DFT results

film of Pm-3m ScRh3(100) on Fm-3m titanium carbide (100) by r2SCAN+rVV10 -> separation work 3.56 J/m2, shortest film–substrate distance 2.05 Å, interfacial contact potential 0.349 eV
film of I4/mmm strontium peroxide (001) on I41/amd indium sulfide (001) by r2SCAN+rVV10 -> separation work 0.416 J/m2, shortest film–substrate distance 2.83 Å, dipole potential step across the interface -0.548 eV
Mo(110) on BaO(001) (rock salt structure) by r2SCAN+rVV10 (remark: this method failed a lab check: a work of adhesion's change between two substrates) -> ideal work of separation (W_sep) 1.23 J/m2, interfacial work of adhesion (bounded above by 2γ of the metal) 1.23 J/m2, angle of contact 130 deg
film of R-3m cuprous chromite (1-102) on F-43m indium phosphide (100) by r2SCAN+rVV10 -> separation work 0.901 J/m2, shortest film–substrate distance 2.17 Å, dipole potential step across the interface -0.0698 eV
film of P4/mmm iron platinum (101) on P21/c lanthanum oxyorthosilicate (010) by r2SCAN+rVV10 (remark: this method failed a lab check: work of separation) -> separation work 1.33 J/m2
film of Pm-3m TbMg(110) on Fm-3m copper(110), lattice match 3 by r2SCAN+rVV10 -> separation work 2.78 J/m2, shortest film–substrate distance 2.53 Å, interfacial contact potential -0.821 eV
film of R-3 Ba2BiSbO6(10-11) on P63mc gallium nitride (10-10) by r2SCAN+rVV10 -> separation work 1.52 J/m2, shortest film–substrate distance 1.89 Å, dipole potential step across the interface -2.08 eV
film of Pnma dicobalt silicide (001) on Pnma lanthanum yttrium oxide (001) by r2SCAN+rVV10 (remark: this method failed a lab check: work of separation) -> separation work 2.03 J/m2